1. bare Cu(111), ordered monolayer of the phosphonic acid C10H6F17O3P (R-PO(OH)2 → RPO3H* + ½ H2, R = 1H,1H,2H,2H-perfluorodecyl): BEEF-vdW on rev-vdW-DF2 geometries (remark: not checked against measurements; a small difference, which magnifies errors) reaction energy per additional molecule as coverage goes from 2.60 to 3.04 nm⁻² (negative if favourable) -3.7 eV, reaction energy per additional molecule as coverage goes from 3.04 to 3.64 nm⁻² (negative if favourable) -2.4 eV